DFT results

With r²SCAN+rVV10//rev-vdW-DF2, we obtain for an adlayer of CH on Mo/N-terminated β-Mo2N(001) (1.08 nm² cell) (remark: not checked against measurements) a ΔE_f per adsorbate at 0.9 nm^-2 vs. CH4(g) and H2(g), mean of 0.44 eV, a ΔE_f per adsorbate at 3.7 nm^-2 vs. CH4(g) and H2(g), mean of 0.65 eV and a ΔE_f per adsorbate at 5.6 nm^-2 vs. CH4(g) and H2(g), mean of 0.78 eV.
With transition-state theory on rev-vdW-DF2//r²SCAN+rVV10, we obtain for the reaction TiCl4 → TiCl2* + Cl* + Cl* (in which further bonds part too) on Mo(110) (clean surface) (1.12 nm² cell, gas at 10 Pa) (remark: this method missed its lab check on sticking probabilities; a higher saddle may lie on the way; an unconfirmed saddle; the adsorbed molecule has a nearly broken bond; the saddle may be that of another motion; with estimated vibrations) an Arrhenius activation energy of the reaction from the adsorbed state at 250 °C of 0.01 eV, a log10 of the first-order rate constant for reaction of the adsorbed species, in s⁻¹, at 250 °C of 12.2 and a base-10 logarithm of the per-site forward rate in s⁻¹ at 250 °C, assuming no reverse reaction of 4.2.
With ωB97M-V/SMD//B3LYP-D4 with no outer waters, we obtain for aqueous [Ru(CN)(H2O)5]²⁺ (octahedral, doublet, ligand bound by 1 C; ligand, in any protonation state: cyanide) an intrinsic atomic orbital partial charge on ruthenium of 1.31 e, a net charge on the CN ligand from IAO population analysis of -0.54 e, an average IAO charge per water ligand of 0.25 e, an IAO partial charge of the most positively charged hydrogen atom of 0.460 e and an integrated spin density on Ru of 0.93.
With r²SCAN + Boltzmann transport with a constant mean free path, we obtain for Cr3Si-type Nb3Pt (r2SCAN structure) (remark: this method missed its lab check; the lattice has imaginary phonons at 295 K in one or more functionals; the mean Hall coefficient's sign depends on the scattering that is assumed; the bands' parts of the mean Hall coefficient nearly cancel, so unequal scattering could change even its sign) an ordinary Hall coefficient for ω_cτ ≪ 1 at 295 K (R_H < 0 for electrons) of -1.58 ×10⁻¹⁰ m³/C.